Simulation summary

SrBa3S6 (Imm2, no. 44); PET-OMat-S+D3(BJ) (machine-learned potential) (remark: doubtful: the cell and its end members may not have kept one structure); excess enthalpy over a mechanical mixture of I41md Ba2S3 and I41md Sr2S3: 2.742 meV/atom